Calculated properties

HSE06 gives H_i near the interfaces of Hf₀.₅Zr₀.₅O₂ with a SiO₂ interlayer on Si(001) (1.4 Å into the amorphous Hf0.5Zr0.5O2 from interface 3, the second interface of SiO2 with Hf0.5Zr0.5O2, bonded to 1 O at charge +1, bonded to 1 Hf + 1 Zr at charge -1) (remark: one site in one model; shallow levels aren't counted) a thermodynamically stable charge state with the Fermi level at the Si valence band maximum of 1 e and a q at EF = E_CBM of Si of -1 e.
HSE06 gives missing O atom near the interface of an Al₂O₃ film on Si(001) (within the amorphous Al₂O₃ layer, 1.4 Å from its boundary with the upper (001) face of Si (interface 1), 2 Al and 1 Si in the site's first coordination shell) (remark: one site in one model; shallow levels aren't counted; a nearby site is lower; a lower state of another sort isn't counted) a thermodynamically stable charge state with the Fermi level at the Si valence band maximum of 1 e and a q at EF = E_CBM of Si of 0.00 e.
HSE06 gives missing N atom near the interface of a Si₃N₄ film on Si(001) (0.3 Å deep in the a-Si₃N₄ layer measured from interface 1, bonded to 3 Si) (remark: one site in one model; shallow levels aren't counted; a nearby site is lower; a lower state of another sort isn't counted; the carrier is trapped on other atoms nearby; the defect moves or rebonds away from this site) a thermodynamically stable charge state with the Fermi level at the Si valence band maximum of 1 e and a q at EF = E_CBM of Si of -1 e.
HSE06 predicts that a regular Si-Si bond with added N near the interface of nitrided SiO2 on Si(001) (1.2 Å deep in Si, measured from interface 1) (remark: one site in one model; shallow levels aren't counted) has a thermodynamically stable charge state with the Fermi level at the Si valence band maximum of 0.00 e and a q at EF = E_CBM of Si of -1 e.